Mo2WS6 [Cm] was studied in r²SCAN+D3(BJ), where its mean spacing of the layers equals 6.159 Å.

Zr2Hf3S2Se8 [Cm] was studied in r²SCAN+D3(BJ), where its mean spacing of the layers equals 6.150 Å.

SnGeS3 [P21/c] was studied in r²SCAN+rVV10, where its mean spacing of the layers equals 7.051 Å.

Pt2Hf3Se10 [C2/m] was studied in HSE06+D3, where its mean spacing of the layers equals 6.305 Å.